r²SCAN predicts that the (101) surface of MoCu [P4/mmm] (8.7 Å film) has a mean nearest-neighbor separation of 2.493 angstrom, a film thickness (nucleus to nucleus) of 6.516 angstrom and a minimum interatomic distance of 2.428 angstrom. HSE06 gives the Fr2ScInCl6 (110) surface [Fm-3m] (15.4 Å film) a mean nearest-neighbor separation of 2.766 angstrom, a film thickness (nucleus to nucleus) of 14.65 angstrom and a minimum interatomic distance of 2.408 angstrom. r²SCAN predicts that the Hg2As3Br (110) surface [C2/c] (12.1 Å film) has a mean nearest-neighbor separation of 2.549 angstrom, a film thickness (nucleus to nucleus) of 12.21 angstrom and a minimum interatomic distance of 2.434 angstrom. HSE06 predicts that the VGeO4 (110) surface [I4_1md] (4.4 Å film) has a mean nearest-neighbor separation of 1.782 angstrom, a film thickness (nucleus to nucleus) of 4.027 angstrom and a minimum interatomic distance of 1.755 angstrom.